Simulation summary

Calculations on the S–Cu pair (neutral atoms, isolated) (most stable electronic state found, E = 0 for the dissociated atoms) with scalar-relativistic r2SCAN (remark: not checked against measurements) yield a two-body interaction energy at 0.2 Å separation of 8809.6 eV, a two-body interaction energy at 0.25 Å separation of 5505.3 eV, a two-body interaction energy at 0.3 Å separation of 3585.4 eV, a two-body interaction energy at 0.35 Å separation of 2402.9 eV, a two-body interaction energy at 0.4 Å separation of 1667.8 eV and a two-body interaction energy at 0.45 Å separation of 1200.3 eV. With DD-RSH-CAM, we obtain for a H_O center in ferroelectric lithium niobate [R3c, no. 161] (remark: this method missed its lab check on levels) an emission bandwidth at 300 K for hole capture by a center of charge 0 of 0.79 eV. Calculations on [Ti(OH)4(H2O)2](aq) + C4H4O4 ⇌ [TiO(C4H2O4)(H2O)3](aq) + 2 H2O (ligand, in any protonation state: maleate) with r2SCAN-D4/SMD//B3LYP-D4 with no outer waters (remark: not checked against measurements, and ωB97M-V/SMD's mean absolute error on binding constants is 8.1 log units) yield a decadic logarithm of K_eq at 25 °C of 5.5. Calculations on a W_Si center in 4H-silicon carbide (4H polytype, charge 0, spin 1, on the quasi-cubic site of Si, about C3v symmetry, nucleus: Si with 4 C at 1.87 to 1.91 Å, 3.03 Å from the atom with the most spin, mean of 3 alike) with r2SCAN on HSE06 geometries (remark: the isotropic part lacks core polarization) yield an isotropic hyperfine constant a(²⁹Si) of -36.8 MHz and an axial spin-dipolar term b of the ²⁹Si A-tensor (A∥ = a_iso + 2b) of -1.48 MHz. Calculations on the reaction of Rh(acac)2* with H* to form Rh(acac)* and Hacac* on the Rh(111) surface (Hacac: acetylacetone (enol), acac: acetylacetonate) with r2SCAN+rVV10//rev-vdW-DF2 (remark: the same calculation in rev-vdW-DF2 missed its lab check; only an estimate, as no saddle converged; the slab's lower magnetic state isn't used) yield a reaction barrier referenced to the separately adsorbed reactants of 1.96 eV. With HSE06 on r2SCAN geometries, we obtain for an O atom (bonded to 2 In and 1 Ga; 3.02 Å from the defect) at interstitial H (charge -1; as H on metal; nearest metals In at 1.9 Å, In at 1.9 Å, In at 2.8 Å, In at 3.0 Å and In at 3.3 Å) in amorphous indium gallium oxide with an atomic In:Ga ratio of 2:1 (remark: such values missed their lab check; a learned potential made the glass; usually not the lowest form at this charge; includes a lasting rearrangement of the glass) an oxygen-17 quadrupolar coupling C_Q of 4.27 MHz. With rev-vdW-DF2//r2SCAN+rVV10, we obtain for Si(100)-(2×1), with one OH and one H on each dimer, and every OH on the same side of the row, after replacing 1.7 OH per nm² by F (1.18 nm² cell) (remark: r2SCAN+rVV10 missed its lab check on level shifts) an E_vac(modified) − E_vac(unmodified), each relative to the potential deep in the slab of 0.47 eV. With r2SCAN+rVV10, we obtain for rutile TiO2 with 1 Al for Ti and 1 interstitial H in 16 formula units (lowest arrangement found, stress-free, space group P1, the ideal rutile cell's axes a ≤ b) (remark: not checked against measurements; the rutile cell can't hold a distortion that may lower it; undoped rutile TiO2 comes out much too soft; includes local shifts around the defects) an average polar shift of Ti in the a direction of 0.032 Å, an average polar shift of Ti in the b direction of 0.004 Å and an average Ti polar off-centering along c of 0.003 Å. With ωB97M-V//r2SCAN+rVV10, we obtain for the reaction CH3* + H* → CH4(g) (recombinative desorption) at two bonded surface atoms (Ga-CH3 and N-H) on otherwise bare GaN(10-10) (1.32 nm² supercell) (remark: not checked against measurements) a reaction energy with products at infinite separation of 1.75 eV, a reaction energy with products still adsorbed of 1.47 eV and a desorption energy E_des (gaseous product) of 0.28 eV. Calculations on an initially uncovered monoclinic-phase HfO2 (-111) facet following adsorption of 10.7 HF per square nanometre (1.31 nm² supercell) with r2SCAN+rVV10 (remark: a rebuilt layer, which a real surface needn't reach; from a provisional projection) yield an average ICOHP of the F-Hf bonds for added F coordinated to 1 Hf of -5.73 eV and a mean ICOBI per F–Hf bond, added F with 1 Hf neighbours of 0.63. Calculations on Ti(NH2)CpCl adsorbed on N/Ti-terminated TiN(100) with rev-vdW-DF2 yield a Ti–Cl bond length in the adsorbate of 2.37 Å and a Ti–N bond length in the adsorbate of 2.06 Å. With r2SCAN-D4//PBE0-D3(BJ), we obtain for the gas-phase reaction RuCp2 + NH3 → RuCp(NH2) + CpH (remark: not checked against measurements) a reaction enthalpy at 298 K of 289.0 kJ mol⁻¹. With ωB97M-V//ωB97X-D3(BJ), we obtain for the gas-phase silylation HfF4 + SiH2Cl2 → Hf(SiHCl2)F3 + HF an Eckart tunnelling factor κ at 100 °C for the highest TS of 1, an Eckart tunnelling factor κ at 200 °C for the highest TS of 1, an Eckart tunnelling factor κ at 300 °C for the highest TS of 1 and an Eckart tunnelling factor κ at 400 °C for the highest TS of 1. Calculations on an N atom (in C2H6N; bonded to 2 C, and to Si of the surface) of reacted Mo(NMe2)4 (split into C6H18MoN3 (on O) and C2H6N (on Si)) on dried a-SiO2 slab with a free OH coverage of 1.4 nm⁻² and strained Si exposed at the surface (at a coverage of 0.69/nm²) with r2SCAN ΔSCF on r2SCAN+rVV10 geometries (remark: its lab check passed, but had no case like this; one small patch, and a learned potential made the glass; the surface is metastable, as it has a lower form; other products may be lower) yield a N 1s binding energy (referenced to the vacuum level of the adsorbate-free surface, calibrated to one measured line) of 404.11 eV. Calculations on polar orthorhombic (Pca21) ZrO2 with Y on 6.25% of the cation sites and Ta on 6.25% of the cation sites (σ = 0, Zr28Y2Ta2O64 SQS (one configuration), homogeneous P reversal through Pbcm, O anions traversing the metal planes) with r²SCAN (remark: not checked against measurements) yield a ferroelectric switching barrier of 138.7 meV per formula unit, an energy of the switched state relative to the initial state, with the dopant sites unchanged of -0.2 meV per formula unit and a spontaneous polarisation along c, taken as half the switched charge of 68.3 μC/cm². With r²SCAN, we obtain for a Si dangling bond (backed by three Si) near the interface of HfO2/SiO2 on Si(001) (model 2) (0.6 Å into the Si from interface 1, the upper (001) face of Si against SiO2, total charge 0, reaction: Si• + H2 → Si-H + H) (remark: one path at one site in one model; the end is hardly a minimum; the products have a lower arrangement; the same calculation in HSE06 missed its lab check) a reverse activation energy of 0.01 eV and a reaction energy of 1.16 eV. Calculations on a Zn atom (bonded to 4 O at 1.91 to 2.08 Å) in amorphous InGaZnO4 (cooled at 270 K/ps) (defect-free, quenched sample 6) with LAK on r2SCAN geometries (remark: such values missed their lab check; a learned potential made the glass; the sign means little, as η is near 1) yield a ⁶⁷Zn quadrupole coupling C_Q (eQV_zz/h) of 19.0 MHz. With transition-state theory on HSE06-D3(BJ)//r2SCAN+rVV10, we obtain for the reaction Hf(NO3)4 → Hf(NO3)3* + NO3* on a-Al2O3 slab with 7.2 surface OH per nm² (at a gas pressure of 10 Pa, in a 1.11 nm² simulation cell) (remark: r2SCAN+rVV10 missed its lab check on sticking probabilities; a lower path may exist; includes a surface proton's move; one patch of a glass that a learned potential made; other bonds change too; the product can fall back, so it assumes a further step that takes 1 s; the slab has a lower form; with estimated vibrations) a log10 of the net rate per site in s⁻¹ at 150 °C, ignoring competing reactions of -8.0, a log10 of the net rate per site in s⁻¹ at 250 °C, ignoring competing reactions of -4.6, a log10 of the net rate per site in s⁻¹ at 350 °C, ignoring competing reactions of -3.8 and a log10 of the net rate per site in s⁻¹ at 450 °C, ignoring competing reactions of -4.3. Calculations on the CsCl-type NiAl(110) / 3.4 N atoms per nm² / CsCl-type NiAl(110) junction (listed from the bottom up, close-packed rows parallel) with r2SCAN + Landauer transport (remark: this method missed its lab check on sharp joins of pure metals; an idealized interface) yield an areal resistance of 0.687 fΩ m², a mean probability of electron backscattering at the interface of 41.3 % and an area-normalized Landauer conductance of 0.6021 ×10¹⁵ S/m². Calculations on the gas-phase reaction W(NEtMe)5 → WH(NEtMe)4 + MeN=CHMe with transition-state theory on ωB97M(2)//PBE0-D3(BJ) (remark: not checked against measurements; the saddle lies below the separated products) yield a common logarithm of the unimolecular rate coefficient in the high-pressure limit (s⁻¹), 200 °C of 0.3, a common logarithm of the unimolecular rate coefficient in the high-pressure limit (s⁻¹), 300 °C of 2.5 and a common logarithm of the unimolecular rate coefficient in the high-pressure limit (s⁻¹), 400 °C of 4.1. Calculations on the gas-phase reaction Pd(PMe3)3 → Pd(PMe3)2 + PMe3 with a collision-limit estimate on PBE0-D3(BJ) (remark: not checked against measurements) yield an upper bound on log10(k∞/s⁻¹) at 200 °C of 8.0, an upper bound on log10(k∞/s⁻¹) at 300 °C of 9.8 and an upper bound on log10(k∞/s⁻¹) at 400 °C of 11.0. With DD-PBE0, we obtain for a-In-Ga-Zn-O (In:Ga:Zn = 1:4:1) containing an H_i defect (simulation cell of 174 atoms, sample ID 6) (remark: a learned potential made the glass; not checked against measurements) an energy below the CB edge at which the formation energies of the most stable +1 site and the most stable -1 site cross (hydride only for charge -1) of 0.11 eV and an E_c − E(+1/-1), lowest-energy site for each charge state of 0.39 eV. With ωB97X-D3(BJ), we obtain for gaseous GaFCl (name: chlorofluorogallium) a distance between the gallium and fluorine atoms of 1.761 Å, a distance between the gallium and chlorine atoms of 2.152 Å and a bond angle ∠(Cl–Ga–F) of 117 degrees. With PBE0-D3(BJ)//ωB97X-D3(BJ), we obtain for the vapor-phase elimination of atomic Cl from CH2Cl to give CH2 (remark: not checked against measurements) a bond dissociation energy at 0 K of 4.12 eV. Calculations on the reaction Ta(N(CH3)2)5(NH3)* → Ta(N(CH3)2)5* + NH3* on N-terminated ε-TaN(10-11) with optB88-vdW//rev-vdW-DF2 (remark: the same calculation in rev-vdW-DF2 missed its lab check) yield an activation energy from the adsorbed reactant of 0.05 eV. Calculations on an added oxygen atom in amorphous TiSi (strongest binding site in one cell, Ti neighbor distances 1.94/1.98/1.99/2.02 Å) with r²SCAN (remark: a learned potential made the glass) yield a vibrational frequency ν_min of O (lowest of 3 modes, fixed host) of 398 cm⁻¹, a second-highest of the three vibrational frequencies of O in the frozen host of 426 cm⁻¹ and a vibrational frequency ν_max of O (highest of 3 modes, fixed host) of 574 cm⁻¹. With PBEsol + Boltzmann transport with a constant mean free path, we obtain for Rh5B4 [P63/mmc, no. 194] (r2SCAN-optimized geometry) (remark: not checked against measurements) a three-axis-averaged transverse orbital Δρ/ρ(0) at Bℓ = 100 T nm (ℓ the mean free path) of 2.4 %, a three-axis-averaged transverse orbital Δρ/ρ(0) at Bℓ = 1000 T nm (ℓ the mean free path) of 56 %, an orbital Δρ/ρ (B ∥ I, three-axis average, Bℓ = 100 T nm) of 1.2 % and an orbital Δρ/ρ (B ∥ I, three-axis average, Bℓ = 1000 T nm) of 19 %. With r²SCAN, we obtain for a Si dangling bond back-bonded to three C atoms near the interface of SiO2 on the polar faces of 4H-SiC (model 2) (0.7 Å into the 4H-SiC from interface 1, the Si face, (0001), of 4H-SiC against SiO2, total charge 0, reaction: Si• + H2 → Si-H + H) (remark: one path at one site in one model; the same calculation in HSE06 missed its lab check) a relative energy of the initial state (zero: separated neutral dangling bond and H2 gas molecule) of 0.49 eV, an energy of the transition state with respect to the neutral dangling bond plus free H2 of 1.06 eV and a ΔE(∞), reactants and products each at infinite separation of 0.90 eV. With PBEsol with a finer k-mesh on r2SCAN+rVV10 geometries, we obtain for a capacitor at V = 0 (film: wurtzite Al0.67Sc0.33N (0001), both electrodes: TiC (111) with Ti termination) (thickness = 8 cation planes, lower-concentration cation in ordered zigzag chains, misfit strain applied to the rock-salt TiC electrodes, abrupt interfaces and a single domain assumed) (remark: the same calculation in HSE06 missed its lab check; the electrode is strained by up to 7.1%; a band edge is near the Fermi level in r2SCAN+rVV10, so carriers may spill into the film) an electron Schottky barrier height with polarization pointing away from the interface of 0.48 eV, an n-type Schottky barrier with polarisation pointing towards the interface of 0.09 eV, a hole Schottky barrier height with polarization pointing away from the interface of 2.24 eV and a hole barrier Φ_h at the interface with positive bound polarization charge of 2.63 eV. Calculations on an In atom (bonded to 4 O at 2.07 to 2.29 Å and 1 N at 2.14 Å; bonded to the added N; 1.1 Å into the amorphous InGaZnO4 from the interface) at an O vacancy with added N (charge -1; 2.5 Å into the amorphous InGaZnO4 from the interface) in a stack of amorphous Al2O3 film on amorphous InGaZnO4 with HSE06 ΔSCF (remark: atoms' shifts narrowly missed their lab check; one small model of the interface; includes a wider rearrangement of the stack) yield a XPS binding-energy shift of In 3d from the same atom's defect-free value of -0.75 eV. Calculations on F/graphene (single adatom) with GGA-PBEsol (remark: the same calculation in r2SCAN+rVV10 missed its lab check on barriers) yield a hopping barrier along the easiest diffusion direction of 0.403 eV. Calculations on interstitial O at the Σ5 (210)[001] symmetric tilt grain boundary in fcc Cu (one O atom per 0.14 nm² of boundary, pulled along its normal at 0 K with the lateral lattice held, 30-site bicrystal 3.6 Å across at its narrowest with boundaries 12 Å apart, strain counted from the clean bicrystal's length, tension positive) with RPBE (remark: not fully relaxed; a rearranged structure's, as it has already given way in part) yield a normal stress at 12.75% elongation of 4.7 GPa, a normal stress at 13.5% elongation of 4.5 GPa and a normal stress at 15% elongation of 5.0 GPa.